{"formula": "cubic Hf4Ir4Co4Zn3In", "sg": "P-43m", "xc": "DFT-PBEsol", "heat of formation [eV per atom]": -0.5}
{"formula": "tetragonal Nb6WPt", "sg": "I4/mmm", "xc": "SOGGA", "remark": "doubtful: it includes the strain energy of another functional's geometry", "heat of formation [eV per atom]": -0.2}
{"formula": "hexagonal Ni6InSn", "sg": "P-6m2", "case": "palladium-for-nickel substitution (site 2 of 2), 1 in 18", "xc": "DFT (LDA)", "near-Fermi-level density of states (DOS, window half-width ≈ 0.4 eV) [states/eV per atom]": 1.094}
{"formula": "NaO2Cl", "sg": "C2/c", "case": "(001) surface, 11.4 Å film", "xc": "DFT-r2SCAN", "electron affinity [eV]": 2.3}
{"formula": "orthorhombic TaNb2WS8", "sg": "Pmm2", "case": "arsenic-for-sulfur substitution (next to 1 Nb and 2 Ta), 1 in 16", "xc": "rev-vdW-DF2", "remark": "doubtful: it includes the strain energy of another functional's geometry", "energy of substitution [eV]": 2.5}
{"formula": "HfTeSe4", "case": "yttrium-for-hafnium substitution in a sheet, 25% Y", "xc": "DFT-PBEsol", "work function [eV]": 5.8}
{"formula": "LaScO3", "sg": "P-6m2", "case": "(11-20) surface, 11.9 Å film", "xc": "HISS", "electron affinity [eV]": 3.9}
{"formula": "orthorhombic LaTa3O9", "sg": "Pnma", "case": "neutral interstitial lanthanum, 52-atom cell, from the pure elements", "xc": "DFT-PBEsol", "E_f [eV]": -0.3}
{"formula": "monoclinic LuAlC", "sg": "P2_1/m", "xc": "DFT-r2SCAN", "calculated bandgap [eV]": 0.0}
{"formula": "NiAs-type scandium monotelluride", "xc": "DFT-r2SCAN", "near-Fermi-level density of states (DOS, window half-width ≈ 0.4 eV) [states/eV per atom]": 0.749}
{"formula": "Ti3Nb3GeSi2", "sg": "P-62m", "case": "(10-10) surface, 11.8 Å film", "xc": "DFT-r2SCAN", "work function [eV]": 4.2}
{"formula": "cubic NbMo (111)", "sg": "Fd-3m", "case": "11.1 Å film", "xc": "DFT-r2SCAN", "remark": "doubtful", "near-Fermi-level density of states (DOS, window half-width ≈ 0.2 eV) [states/eV per atom]": 0.784}
{"formula": "Ca3Al2O6", "sg": "I4/mmm", "case": "P substituting for O (next to 1 Al), 1 in 30", "xc": "DFT-r2SCAN", "calculated widest band gap in the vicinity of the Fermi level [eV]": 2.858, "calculated gap between the highest occupied and lowest unoccupied levels [eV]": 0.000}
{"formula": "tetragonal Sc4Co3Zn", "sg": "P4/mmm", "case": "silver-for-zinc substitution, 1 in 4", "xc": "DFT-PBEsol", "remark": "doubtful", "total spin magnetic moment of the cell [Bohr magnetons]": 1.059}
{"formula": "hexagonal BaPdP", "sg": "P-6m2", "xc": "DFT-r2SCAN", "remark": "doubtful", "near-Fermi-level density of states (DOS, window half-width ≈ 0.4 eV) [states/eV per atom]": 0.689}
{"formula": "triclinic Cu11SbAs4Se16", "sg": "P1", "xc": "HISS", "near-Fermi-level density of states (DOS, window half-width ≈ 0.4 eV) [states/eV per atom]": 0.220}
{"formula": "tetragonal LaPtAuAl2 (100)", "sg": "P4/nmm", "case": "8.7 Å film", "xc": "DFT (LDA)", "work function [eV]": 4.1}
{"formula": "alpha-cristobalite GeO2", "sg": "P41212", "case": "Rh substituting for Ge, 1 in 8", "xc": "MGGAC", "total spin magnetic moment of the cell [Bohr magnetons]": 1.003, "max. atomic spin moment ms [Bohr magnetons]": 0.645}
{"formula": "InSbSnS", "sg": "R3m", "case": "Hg substituting for In, 1 in 8", "xc": "PET-OMAD-S (machine-learned potential)", "energy of substitution [eV]": 0.4}
{"formula": "β-vanadium pentoxide", "sg": "P2_1/m", "case": "gadolinium-for-vanadium substitution (9-fold site), 1 in 8", "xc": "r2SCAN+D3(BJ)", "calculated widest band gap in the vicinity of the Fermi level [eV]": 1.361, "calculated gap between the highest occupied and lowest unoccupied levels [eV]": 1.361, "experimental value": "V2O5 (phase not stated): optical gap = 2.2 eV (undoped)"}
{"formula": "Zn3SSe2", "sg": "P3m1", "case": "neutral Zn vacancy (site 4 of 6), 36-atom cell, from the pure elements", "xc": "r2SCAN+D4", "E_f [eV]": 4.3}
{"formula": "trigonal Pb3Se2Te (11-20)", "sg": "P-3m1", "case": "6.6 Å film", "xc": "DFT-HSE06", "VBM depth below vacuum [eV]": 4.6}
{"formula": "cubic MgScPdNi", "sg": "F-43m", "case": "neutral antisite palladium on the scandium sublattice, 32-atom cell", "xc": "AM05", "near-Fermi-level density of states (DOS, window half-width ≈ 0.4 eV) [states/eV per atom]": 0.578}
{"formula": "La6IrP2Se3", "sg": "P-1", "xc": "r2SCAN+SOC", "near-Fermi-level density of states (DOS, window half-width ≈ 0.4 eV) [states/eV per atom]": 0.522}